| formula | symmetry | case | method | remark | result | observed |
|---|---|---|---|---|---|---|
| Heusler LaCu2In | - | - | r2SCAN | - | compression modulus 79 GPa | - |
| MgIrO4 | #14 | - | HSE06 | - | volume 11 Å³/atom | - |
| Tm2OS2 | #14 | - | r2SCAN | 4f levels left out | theoretical VBM–CBM gap 3.1 eV | - |
| Zr3SnO8 | #215 | Cl_i defect | r2SCAN, against HSE06's band edges | - | donor ionisation energy (E_C − E_D) 3.66 eV; acceptor CTL w.r.t. VBM 2.11 eV; min(E_T − E_V, E_C − E_T) for the deepest defect level 2.11 eV | - |
| LaCO | #12 | - | a fit to the RPA's screening (on r2SCAN's bands) | - | range-separation parameter μ 1.37 Å⁻¹ | - |
| (100) NaCl-type neodymium monotelluride surface | - | - | r2SCAN+rVV10 | - | surface energy per unit area 0.5 J/m² | - |
| Al2MoO6 | #136 | - | r2SCAN | - | ρ 4.73 g/cm^3; energy relative to the most stable decomposition products 60 meV atom⁻¹; atomisation energy per atom 6.03 eV atom⁻¹ | - |
| alumotantite (aluminium tantalate) | - | - | G0W0 from r2SCAN (with r2SCAN's spin-orbit coupling added) | - | minimum vertical band gap from one-shot GW with spin-orbit coupling 5.64 eV; theoretical E_g,dir − E_g (G0W0+SOC) 0.13 eV | - |
| Mg2Au | #62 | - | r2SCAN | - | elongation of the Wulff shape 1.07; equilibrium crystal shape (ECS) flatness 1.062; Wulff area fraction of the main facet family 26 %; surface energy weighted by Wulff facet area fractions 0.94 J/m²; energy of formation for a particle 5 nanometres in size -0.382 eV atom⁻¹; Wulff shape sphericity Ψ 0.96 | - |
| Zr2V2FeCo | #38 | - | r2SCAN | - | elongation of the Wulff shape 1.02; equilibrium crystal shape (ECS) flatness 1.05; surface energy weighted by Wulff facet area fractions 2.20 J/m²; energy of formation for a particle 5 nanometres in size 0.158 eV atom⁻¹; Wulff shape sphericity Ψ 0.96 | - |
| Li2Pd5Si | Cmcm | - | r2SCAN | - | magnetization M 0.0 Bohr magnetons per atom | - |
| Mo2(PO4)(P2O7) | #5 | - | r2SCAN+U | - | E_f -2.3 eV atom⁻¹ | - |
| BOYS (Sr3Y(BO3)3) | #148 | Cl_i defect | r2SCAN | with one O atom pushed out of its site, with the framework broken | interstitial chlorine binding energy -1.55 eV | - |
| Th5AsS4 | #71 | - | PBEsol | - | ρ 9.70 g/cm^3; energy relative to the most stable decomposition products 10 meV atom⁻¹; density of states at the Fermi energy 0.65 per eV per atom | - |
| (110) Sc2CuGa3 surface | #25 | - | r2SCAN | - | work function φ 3.8 eV | - |
| Nb5Ga2Sb | #140 | - | r2SCAN | - | E_f -0.4 eV atom⁻¹ | - |
| Sb4Te3Se3 | R3m | - | r2SCAN+rVV10 | - | magnetization M 0.0 Bohr magnetons per atom | - |
| CeCu2In | Fm-3m | compare: mixture | PBEsol | - | PBEsol band gap 0.00 eV | band gap = 0 eV (cubic Heusler type, a metal, no gap) |
| Sr2ZrO4 | #55 | - | r2SCAN | - | E_f -3.4 eV atom⁻¹ | - |
| Mg2CdZnO4 | #121 | - | r2SCAN | - | volume 13 Å³/atom | - |
| Ba2HfTiO6 | #225 | - | HSE06 | - | theoretical smallest direct band-gap energy E_g,dir 3.99 eV | - |
| (20-1) SrMg2Ga2N4 surface | #8 | - | r2SCAN | may be polar | surface energy per unit area 1.5 J/m² | - |
| K2CuP4O12 | #14 | - | r2SCAN | - | theoretical VBM–CBM gap 2.0 eV | - |
| Mg3TiO2(BO3)2 | Pmc21 | ion: H, by: interstitial, directions: 1 | r2SCAN (on a learned potential's structures, which DFT didn't relax again where its forces were small, with any size correction from that potential's own relaxations) | - | E_m (H_i, lowest-barrier path) 0.07 eV | - |